F-terminated monoclinic HfO<sub>2</sub>(001) (7.6 bridging F/nm²), O atom (bonded to N, and to Hf of the surface) of intact adsorbed N2O, adsorbed at an areal density of 0.95/nm² by r²SCAN+rVV10 (remark: one of several forms of this termination; the surface is metastable, as it has a lower form) → bond distance R(O–N) 1.20 angstrom, r(O_ads–Hf_surf) 2.46 angstrom, height h above the top non-H atom of the adsorbate-free slab 1.1 angstrom
β-Si<sub>3</sub>N<sub>4</sub>(0001) surface with 6.0 OH and 6.0 NH groups per nm², O atom (bonded to N and Si of the surface; accepting an H bond from O) of adsorbed atomic O, adsorbed at an areal density of 0.67/nm² by r²SCAN+rVV10 (remark: the surface is metastable, as it has a lower form; a bond of the surface opens) → r(O_ads–N_surf) 1.44 angstrom, r(O_ads–Si_surf) 1.66 angstrom, acceptor···H separation in the H bond accepted from O–H 1.85 angstrom, height h above the top non-H atom of the adsorbate-free slab -0.6 angstrom